DFT results

Calculations on Er on C's site in C in Fd-3m (charge -1) with r²SCAN + T-matrix (remark: not checked against measurements) yield a ν_res for phonon scattering of 3.0 THz. Calculations on a substitutional tellurium atom (TeSi) in c-Si (net charge: +1, unpaired electrons: 1) with PBEsol (partly with r²SCAN force constants) + T-matrix (remark: not checked against measurements; leaves out scattering by the defect's spin or reorientation; from a small supercell, whose images affect the defect strongly; sensitive to a small gap between the defect's levels) yield a ν_res for phonon scattering of 2.2 THz.